Computed values

Crystal; Space group; System; Method; Isotropic ¹³C hyperfine coupling constant [MHz]; ¹³C anisotropic hyperfine parameter b (A∥ = a + 2b) [MHz]; Voronoi atomic spin population ρ [electrons]
4H-SiC; -; point defect Ir_Si, 4H polytype, charge 0, spin 1/2, on the hexagonal site of Si, about Cs symmetry, nucleus: C with 3 Si at 1.84 to 1.86 Å and 1 Ir at 2.05 Å, 2.05 Å from the atom with the most spin; DD-PBE0 on HSE06 geometries; 25.0; 11.8; 0.132
C; Fd-3m; point defect Be_C, charge +1, spin 3/2, about Td symmetry, nucleus: C with 4 C at 1.54 Å, 4.36 Å from the atom with the most spin, mean of 12 alike; PBEsol on HSE06 geometries; -0.85; 0.22; 0.004